DFT results

Ag₃Pd₅ in Cm was studied in MACE-MPA-0 (machine-learned potential), where its E − E(Imm2 ordering) equals -3.780 meV atom⁻¹.
Within rev-vdW-DF2, W2SSe3 in C2/m is found to have an E − E(Imm2 ordering) of -0.153 meV atom⁻¹.
Within MACE-MPA-0 (machine-learned potential), Y₂Sc₂InN₅ in Immm is found to have an E − E(Imm2 ordering) of 5.673 meV atom⁻¹.
Cu₂SnTe₃ in Cm (Cm-type ordering) was studied in WC (remark: doubtful: it includes the strain energy of another functional's geometry), where its E − E(Imm2 ordering) equals 33.58 meV atom⁻¹.
Within rigid-ion Morse (force field), SrMg₂Ti₂O₇ in P1 (remark: doubtful) is found to have an E − E(Imm2 ordering) of 69.98 meV atom⁻¹.
Sn₃SSeTe in C2/m (ordered C2 structure with 57% unlike-atom pairs) was studied in r²SCAN+rVV10 (remark: doubtful: it includes the strain energy of another functional's geometry), where its E − E(Imm2 ordering) equals -7.087 meV atom⁻¹.
Ge₂SnSSe₂ in C2 (ordered C2 structure with 50% unlike-atom pairs) was studied in PET-OMAD-S (machine-learned potential), where its E − E(Imm2 ordering) equals -1.593 meV atom⁻¹.
Within DFT-r2SCAN, Ag₂GeS₃ in Cm (remark: doubtful: it includes the strain energy of another functional's geometry) is found to have an E − E(Imm2 ordering) of 122.9 meV atom⁻¹.
Within HSE12s, SbAs in Pmma (ordered Pmma structure with 33% unlike-atom pairs) (remark: doubtful: it includes the strain energy of another functional's geometry) is found to have an E − E(Imm2 ordering) of 76.51 meV atom⁻¹.
YSc2In2N5 in Immm was studied in DFT-PBEsol, where its E − E(Imm2 ordering) equals 13.44 meV atom⁻¹.
Within GFN1-xTB (tight binding), Pb₄Se₃Te in Cmmm is found to have an E − E(Imm2 ordering) of -8.961 meV atom⁻¹.
Na3BrI2 in P1 (P1 order with 50% unlike pairs) was studied in PBEsol+D3(BJ) (remark: doubtful: it includes the strain energy of another functional's geometry), where its E − E(Imm2 ordering) equals 1.717 meV atom⁻¹.